Computed values

According to SevenNet-l3i5 (machine-learned potential), Hf4N4SO in Cmmm (remark: doubtful: the cell and its end members may not have kept one structure) has a ΔE_mix vs. I4/mmm Hf2N2O and I4/mmm Hf2N2S of 49.67 meV per atom.